First-principles data

InP(100)-(2×2), ending in P dimers with one H each, etch step *PH + HI(g) → I (on 1 P) + *PH-H (HI splitting its H-I bond), 1.39 nm² cell by r2SCAN+rVV10 => P-H distance at the transition state (a bond that the reaction forms) 1.46 Å, I-H distance at the transition state (a bond that the reaction breaks) 2.44 Å, lower bound on the transition state's imaginary frequency 46 cm-1